DFT results

H4NF [P63mc], neutral H vacancy (site 2 of 2), 36-atom cell by HSE06@PBE (remark: doubtful) -> calculated largest spacing between adjacent energy levels near the Fermi level 4.314 eV
Mg2Zn4S3Te3 (010) [Cm, #8], 12.4 Å film by HSE06@PBE -> calculated energy band gap 2.6 eV
TiTaAl4 (010) [Amm2, #38], 7.7 Å film by DFT (r2SCAN) -> calculated energy band gap 0.0 eV
InGa2Al2P5 [Imm2] by PET-OMAD-S (machine-learned potential) (remark: without LO-TO splitting) -> top zone-centre optical mode 452 cm⁻¹
TaWS2Se2 [P3m1, #156], neutral V_Se (next to 3 W), 24-atom cell, from the pure elements by PBE+D3(BJ) -> formation energy E_f 3.4 eV
Zn4ZrP2As2 [P4/mmm, #123], neutral P_Zn, 36-atom cell by DFT-PBE -> N(E) within ~0.4 eV of E_F 0.213 states/eV per atom
PtZnSn2 (10-10) [P-3m1, #164], 11.4 Å film by DFT-PBEsol -> N(E) within ~0.2 eV of E_F 0.460 states/eV per atom
Ga3TeSeS, nanosheet by DFT-PBEsol (remark: doubtful: it includes the strain energy of another functional's geometry) -> ΔE_f -0.5 eV/atom